First-principles data

With r2SCAN on HSE06 geometries, we obtain for a pair made of hydrogen at an interstitial site and hydrogen at an interstitial site in θ-Al2O3 (charge -1, spin 1/2, about C1 symmetry, nucleus: H with 2 Al at 1.62 to 1.63 Å, part of the defect, 2.18 Å from the atom with the most spin) (remark: this charge is never the stable one) a ¹H isotropic hyperfine coupling constant of -0.70 MHz, a ¹H anisotropic hyperfine constant b (A∥ = a + 2b) of 3.95 MHz and a net unpaired spin inside the atomic Voronoi polyhedron of -0.001 electrons. With r2SCAN on HSE06 geometries, we obtain for a pair made of hydrogen at an interstitial site and a boron vacancy in BN (F-43m, #216) (charge -1, spin 1/2, about Cs symmetry, nucleus: H with 1 N at 1.04 Å, part of the defect, 2.09 Å from the atom with the most spin) a ¹H isotropic hyperfine coupling constant of 1.11 MHz, a ¹H anisotropic hyperfine constant b (A∥ = a + 2b) of 5.35 MHz and a net unpaired spin inside the atomic Voronoi polyhedron of 0.014 electrons.